Computed values

Ag (elemental silver) (space group Fm-3m), Ag-site Sn at the (111) ISF; r2SCAN (VASP); tin Bader net charge at the nearest site to the fault plane 0.3 e; minimum Sn–Ag separation for the site nearest the fault plane 2.936 Å; Sn off-site displacement (site nearest the fault plane) 0.00 Å; QTAIM charge of Sn at a site remote from the fault 0.3 e; minimum Sn–Ag distance far from the fault plane 2.935 Å; Sn off-site displacement (far from the fault plane) 0.00 Å
romarchite (stannous oxide), oxygen vacancy defect, charge 0, atom: Sn with 3 O at 2.23 to 2.26 Å, 2.2 Å from the defect; r2SCAN (remark: the vacancy's electrons may be shared out unevenly); ground-state Bader charge of Sn 0.97 e; change in Sn Bader charge relative to the perfect crystal -0.35 e
rutile SnO2 (space group P42/mnm), N on O's site next to a vacancy of O, charge +1; r2SCAN; mean QTAIM charge q(Sn) of 2 atoms 1.7 Å from the centre of the defect 2.38 e; mean QTAIM charge q(O) of 4 atoms 2.6 Å from the centre of the defect -1.28 e; Bader atomic charge at a single Sn site (distance to defect centre: 3.4 Å) 2.52 e; Bader atomic charge at a single Sn site (distance to defect centre: 3.6 Å) 2.46 e; mean QTAIM charge q(O) of 4 atoms 3.8 Å from the centre of the defect -1.26 e; mean QTAIM charge q(O) of 3 atoms 4.0 Å from the centre of the defect -1.29 e
tin interstitial in amorphous SiO2, charge +2, mean over cells' lowest sites; r2SCAN (remark: a learned potential made the glass); Q_B(Sn) 1.57 e; net magnetic moment (spin) 0 μB